Computed values

r2SCAN run on InGa2Al2PAs4 (Cm) (remark: doubtful: it includes the strain energy of another functional's geometry) finished: formation energy referenced to the Cm phases of In₃Al₂PAs₄ and Ga₃Al₂PAs₄ = 7.944 meV atom⁻¹